tetragonal MgIr₄B₄ in P4₂/nmc, 193Ir Mössbauer spectrum by r²SCAN => Ir Mössbauer isomer shift with respect to iridium metal -0.34 mm/s
trigonal Ir₂Ga₂Si in P3̄m1, 193Ir Mössbauer spectrum by r²SCAN => Ir Mössbauer isomer shift with respect to iridium metal -0.10 mm/s
orthorhombic La₄IrSi₃ in Pmm2, 193Ir Mössbauer spectrum by r²SCAN => Ir Mössbauer isomer shift with respect to iridium metal 1.56 mm/s
rhombohedral Sc₄NiIr₂ in R3̄m, 193Ir Mössbauer spectrum by r²SCAN => Ir Mössbauer isomer shift with respect to iridium metal 2.61 mm/s
tetragonal SrMgIrZn₂ in P4/mmm, 193Ir Mössbauer spectrum by r²SCAN => Ir Mössbauer isomer shift with respect to iridium metal 0.80 mm/s
monoclinic Y₄IrTe₂Se in P2/m, 193Ir Mössbauer spectrum by r²SCAN+rVV10 => Ir Mössbauer isomer shift with respect to iridium metal 3.22 mm/s
tetragonal MgRh₁₄Ir in P4/mmm, 193Ir Mössbauer spectrum by r²SCAN => Ir Mössbauer isomer shift with respect to iridium metal 0.80 mm/s
monoclinic BaSrIr in P2₁/m, 193Ir Mössbauer spectrum by r²SCAN+rVV10 => Ir Mössbauer isomer shift with respect to iridium metal 2.39 mm/s